DFT results

La<sub>2</sub>CoPt<sub>3</sub>Ge<sub>4</sub> (lanthanum cobalt platinum germanide) (C222), Rh<sub>Pt</sub> (4-fold site), 1 in 9 / hybrid DFT (HSE06) (remark: doubtful: it includes the strain energy of another functional's geometry) / substitution energy: 0.39 eV
(100) Ba2 Cl1 In1 O3 surface (P4/nmm), 6.3 Å film / DFT (r2SCAN) / γ<sub>surf</sub>: 0.82 J m⁻²
intermetallic Ca<sub>2</sub>Cu<sub>2</sub>Ga (C2/c) / hybrid DFT (HSE06) (remark: doubtful: it includes the strain energy of another functional's geometry) / ΔE<sub>f</sub>: -0.26 eV atom⁻¹
S3 Se5 Ta1 W3 (P1), vanadium-on-W substitution (next to 1 S and 5 Se), 1 in 6 / r2SCAN+rVV10 / substitution energy: -0.30 eV